Computed values

Task: estimate the r²SCAN result for an O atom (bonded to 4 In; 3.07 Å from the defect) at an O vacancy holding one H (charge -1; as H on metal; the missing O was bonded to 1 In and 2 Ga; nearest metals Zn at 1.7 Å, In at 1.8 Å, In at 2.3 Å, In at 2.4 Å and Ga at 3.5 Å) in amorphous In-Ga-Zn oxide (In:Ga:Zn = 4:1:1) (remark: not checked against measurements; a learned potential made the glass; metals trap two of the electrons, and in HSE06 such forms are almost never as stable as charge +1; without the cell's charged background, about 0.2 eV higher per unit of positive charge; with the core hole its sign may differ).
Answer: ΔE_B(O 1s, initial state) with respect to the pristine-film O average 0.32 eV and initial-state O 1s core-level shift (CLS) from the same atom's binding energy in the pristine structure -0.12 eV

Task: estimate the r²SCAN result for an O atom (bonded to 1 In and 3 Zn; 3.45 Å from the defect) at interstitial H (charge +1; as a hydroxyl; nearest metals Zn at 2.4 Å, Zn at 2.5 Å, Zn at 2.6 Å, Zn at 2.6 Å and Zn at 2.7 Å) in amorphous In-Zn oxide (In:Zn = 1:5) (remark: not checked against measurements; a learned potential made the glass; includes a lasting rearrangement of the glass; without the cell's charged background, about 0.2 eV higher per unit of positive charge; with the core hole its sign may differ).
Answer: ΔE_B(O 1s, initial state) with respect to the pristine-film O average -0.31 eV and initial-state O 1s core-level shift (CLS) from the same atom's binding energy in the pristine structure -0.05 eV

Task: estimate the r²SCAN result for an O atom (bonded to 1 Ga and 3 Zn; 3.35 Å from the defect) at an O vacancy (charge 0; the missing O was bonded to 1 In and 3 Zn; nearest metals Zn at 1.5 Å, Zn at 1.6 Å, In at 2.0 Å, Zn at 3.1 Å and Ga at 3.6 Å) in In-Ga-Zn oxide (amorphous, 2:1:2 metal atomic ratio) (remark: not checked against measurements; a learned potential made the glass; with the core hole its sign may differ).
Answer: ΔE_B(O 1s, initial state) with respect to the pristine-film O average 0.54 eV and initial-state O 1s core-level shift (CLS) from the same atom's binding energy in the pristine structure -0.30 eV

Task: estimate the r²SCAN result for an O atom (bonded to 3 In and 1 Zn; 3.80 Å from the defect) at interstitial H (charge +1; as a hydroxyl; nearest metals In at 2.5 Å, In at 2.7 Å, In at 2.8 Å, In at 2.8 Å and In at 2.9 Å) in amorphous oxide of In and Zn in the atomic ratio 5:1 (remark: not checked against measurements; a learned potential made the glass; without the cell's charged background, about 0.2 eV higher per unit of positive charge; with the core hole its sign may differ).
Answer: ΔE_B(O 1s, initial state) with respect to the pristine-film O average 0.24 eV and initial-state O 1s core-level shift (CLS) from the same atom's binding energy in the pristine structure 0.04 eV